Relaxed structures from a DFT study of SiMe4 adsorbed on bare InP(110)

They can include metastable forms and reference structures, such as a clean host or a free molecule. Learned potentials proposed many of the starting structures, and made any amorphous part.

A slab (C4H12In30P30Si), relaxed in r2SCAN+rVV10 with the first 24 atoms held:
77
Lattice="12.4857 0 0 0 11.7716 0 0 0 30" pbc="T T F"
P 2.082 1.655 5
P 6.243 1.657 5.001
P 10.404 1.655 5
P 2.081 7.543 5.002
P 6.243 7.545 5.001
P 10.405 7.543 5.002
In 0 0.414 5.651
In 4.163 0.413 5.651
In 8.323 0.413 5.651
In 0 6.3 5.651
In 4.162 6.301 5.651
In 8.323 6.301 5.651
In 2.083 2.927 7.23
In 6.243 2.928 7.231
In 10.403 2.927 7.23
In 2.08 8.813 7.234
In 6.243 8.815 7.232
In 10.406 8.813 7.234
P 0 4.403 7.308
P 4.162 4.407 7.311
P 8.323 4.407 7.311
P 0 10.293 7.313
P 4.161 10.292 7.313
P 8.325 10.292 7.313
In 4.163 0.009 9.396
In 8.324 0.006 9.393
In 12.484 0.009 9.396
P 2.081 1.505 9.382
P 6.244 1.506 9.39
P 10.402 1.506 9.39
In 4.168 5.901 9.384
In 8.323 5.895 9.392
In 12.478 5.898 9.382
P 2.08 7.389 9.384
P 6.246 7.4 9.393
P 10.401 7.399 9.394
P 4.169 4.399 11.45
P 12.477 4.399 11.449
In 2.08 2.934 11.528
P 8.322 4.403 11.47
In 2.08 8.815 11.531
P 0.002 10.297 11.478
P 4.159 10.296 11.478
P 8.323 10.293 11.479
In 6.245 2.917 11.552
In 10.401 2.917 11.552
In 6.239 8.818 11.553
In 10.408 8.818 11.553
In 8.323 0.415 13.142
In 4.174 6.284 13.109
In 8.323 6.299 13.127
In 12.472 6.284 13.109
In 0.006 0.395 13.175
In 4.154 0.396 13.175
P 2.08 1.692 13.747
P 2.08 7.509 13.742
P 6.242 1.656 13.788
P 10.405 1.656 13.787
P 6.239 7.538 13.783
P 10.407 7.538 13.784
H 0.635 10.047 14.917
H 3.491 10.044 14.916
H 0.442 11.639 15.751
H 3.716 11.621 15.764
C 3.599 10.539 15.889
C 0.537 10.555 15.884
H 4.511 10.157 16.352
H 12.103 10.197 16.351
H 2.054 7.749 16.709
Si 2.064 10.216 16.936
C 2.053 8.452 17.544
H 2.07 0.665 18.045
H 2.932 8.246 18.161
H 1.167 8.255 18.152
C 2.066 11.398 18.384
H 1.183 11.256 19.012
H 2.945 11.25 19.015

A slab (C4H12In30P30Si), relaxed in r2SCAN+rVV10 with the first 24 atoms held:
77
Lattice="12.4857 0 0 0 11.7716 0 0 0 30" pbc="T T F"
P 2.082 1.655 5
P 6.243 1.657 5.001
P 10.404 1.655 5
P 2.081 7.543 5.002
P 6.243 7.545 5.001
P 10.405 7.543 5.002
In 0 0.414 5.651
In 4.163 0.413 5.651
In 8.323 0.413 5.651
In 0 6.3 5.651
In 4.162 6.301 5.651
In 8.323 6.301 5.651
In 2.083 2.927 7.23
In 6.243 2.928 7.231
In 10.403 2.927 7.23
In 2.08 8.813 7.234
In 6.243 8.815 7.232
In 10.406 8.813 7.234
P 0 4.403 7.308
P 4.162 4.407 7.311
P 8.323 4.407 7.311
P 0 10.293 7.313
P 4.161 10.292 7.313
P 8.325 10.292 7.313
In 4.165 0.013 9.387
In 8.323 0.012 9.39
In 12.483 0.011 9.39
P 2.081 1.506 9.385
P 6.244 1.513 9.391
P 10.404 1.51 9.392
In 0 5.893 9.39
In 4.162 5.896 9.391
In 8.326 5.894 9.392
P 2.081 7.392 9.389
P 6.245 7.392 9.389
P 10.406 7.393 9.391
In 2.079 2.933 11.533
In 6.244 2.933 11.548
In 10.411 2.931 11.548
P 0.001 4.411 11.466
P 4.162 4.41 11.474
P 8.327 4.408 11.475
In 2.08 8.807 11.549
In 6.245 8.813 11.544
P 4.162 10.287 11.457
P 8.326 10.291 11.465
P 12.484 10.287 11.465
In 10.405 8.805 11.553
In 4.178 0.406 13.112
In 8.324 0.412 13.124
In 12.483 0.406 13.122
In 4.156 6.306 13.136
In 8.323 6.307 13.132
In 12.478 6.246 13.204
P 2.091 1.641 13.754
P 6.246 1.657 13.78
P 10.407 1.652 13.781
P 2.078 7.549 13.772
P 6.24 7.546 13.779
P 10.401 7.547 13.78
H 0.582 4.153 14.768
H 11.464 4.473 15.491
C 0.054 4.618 15.61
H 0.283 5.687 15.685
H 2.998 3.483 16.31
H 0.672 1.474 16.441
H 2.863 5.066 17.091
H 11.62 1.914 17.192
Si 0.715 3.828 17.198
C 2.575 4.014 17.167
C 0.218 2.03 17.264
H 3.037 3.609 18.07
H 0.545 1.57 18.2
C 12.473 4.756 18.649
H 0.257 5.814 18.621
H 11.382 4.691 18.655
H 0.347 4.347 19.596

A slab (C4H12In30P30Si), relaxed in r2SCAN+rVV10 with the first 24 atoms held:
77
Lattice="12.4857 0 0 0 11.7716 0 0 0 30" pbc="T T F"
P 2.082 1.655 5
P 6.243 1.657 5.001
P 10.404 1.655 5
P 2.081 7.543 5.002
P 6.243 7.545 5.001
P 10.405 7.543 5.002
In 0 0.414 5.651
In 4.163 0.413 5.651
In 8.323 0.413 5.651
In 0 6.3 5.651
In 4.162 6.301 5.651
In 8.323 6.301 5.651
In 2.083 2.927 7.23
In 6.243 2.928 7.231
In 10.403 2.927 7.23
In 2.08 8.813 7.234
In 6.243 8.815 7.232
In 10.406 8.813 7.234
P 0 4.403 7.308
P 4.162 4.407 7.311
P 8.323 4.407 7.311
P 0 10.293 7.313
P 4.161 10.292 7.313
P 8.325 10.292 7.313
In 0.001 0.012 9.39
In 4.16 0.012 9.388
In 8.325 0.009 9.391
P 2.081 1.512 9.391
P 6.243 1.506 9.387
P 10.405 1.508 9.389
In 4.163 5.896 9.391
In 8.323 5.896 9.394
In 12.484 5.892 9.388
P 2.079 7.39 9.389
P 6.243 7.395 9.389
P 10.405 7.393 9.391
In 2.082 2.933 11.547
In 6.247 2.932 11.536
In 10.401 2.931 11.542
P -0.001 4.408 11.473
P 4.164 4.409 11.474
P 8.325 4.411 11.467
In 2.08 8.812 11.543
P 4.163 10.285 11.459
P 8.326 10.288 11.468
P 12.484 10.288 11.463
In 6.247 8.805 11.552
In 10.404 8.803 11.554
In 0.004 0.41 13.118
In 4.149 0.405 13.113
In 8.328 0.41 13.124
In 0.001 6.307 13.13
In 4.168 6.306 13.133
In 8.33 6.238 13.213
P 6.234 1.642 13.759
P 2.08 1.655 13.779
P 10.41 1.652 13.772
P 2.084 7.546 13.778
P 6.247 7.545 13.775
P 10.408 7.544 13.782
H 7.651 4.13 14.803
H 9.345 4.415 15.312
C 8.295 4.56 15.579
H 8.082 5.626 15.725
H 7.775 1.379 16.388
H 5.487 3.388 16.682
H 9.415 1.777 16.91
C 8.357 1.903 17.149
Si 7.878 3.707 17.218
C 6.038 3.886 17.483
H 5.737 4.937 17.497
H 8.166 1.419 18.11
H 5.724 3.44 18.43
H 9.912 4.504 18.399
C 8.835 4.574 18.57
H 8.576 5.634 18.625
H 8.627 4.13 19.546

A slab (C4H12In30P30Si), relaxed in r2SCAN+rVV10 with the first 24 atoms held:
77
Lattice="12.4857 0 0 0 11.7716 0 0 0 30" pbc="T T F"
P 2.082 1.655 5
P 6.243 1.657 5.001
P 10.404 1.655 5
P 2.081 7.543 5.002
P 6.243 7.545 5.001
P 10.405 7.543 5.002
In 0 0.414 5.651
In 4.163 0.413 5.651
In 8.323 0.413 5.651
In 0 6.3 5.651
In 4.162 6.301 5.651
In 8.323 6.301 5.651
In 2.083 2.927 7.23
In 6.243 2.928 7.231
In 10.403 2.927 7.23
In 2.08 8.813 7.234
In 6.243 8.815 7.232
In 10.406 8.813 7.234
P 0 4.403 7.308
P 4.162 4.407 7.311
P 8.323 4.407 7.311
P 0 10.293 7.313
P 4.161 10.292 7.313
P 8.325 10.292 7.313
In 0.002 0.01 9.391
In 4.163 0.011 9.39
In 8.322 0.012 9.388
P 2.083 1.509 9.39
P 6.243 1.512 9.391
P 10.405 1.506 9.386
In 0 5.893 9.391
In 4.16 5.895 9.391
In 8.324 5.896 9.391
P 2.08 7.393 9.391
P 6.242 7.392 9.389
P 10.406 7.393 9.39
In 2.077 2.931 11.545
In 6.243 2.933 11.547
In 10.408 2.932 11.535
P 0.001 4.41 11.466
P 4.16 4.408 11.474
P 8.325 4.409 11.474
In 6.243 8.813 11.544
P 0.002 10.287 11.466
P 4.161 10.29 11.464
P 8.325 10.286 11.458
In 2.081 8.804 11.553
In 10.408 8.806 11.551
In 0.005 0.408 13.123
In 4.165 0.411 13.121
In 8.31 0.405 13.113
In 4.164 6.307 13.132
In 8.331 6.306 13.134
In 0.008 6.241 13.208
P 10.396 1.641 13.757
P 2.084 1.652 13.776
P 6.242 1.656 13.779
P 2.086 7.546 13.78
P 6.247 7.546 13.778
P 10.41 7.546 13.774
H 11.885 4.124 14.778
H 1.043 4.469 15.399
C 12.459 4.587 15.59
H 12.207 5.648 15.701
H 11.94 1.412 16.404
H 9.598 3.389 16.499
H 1.046 1.852 17.031
C 12.458 1.957 17.196
Si 11.939 3.751 17.208
C 10.082 3.904 17.334
H 9.768 4.951 17.312
H 12.213 1.478 18.148
H 9.704 3.465 18.26
H 1.378 4.6 18.53
C 0.29 4.655 18.614
H 0.011 5.711 18.631
H 0.012 4.224 19.579
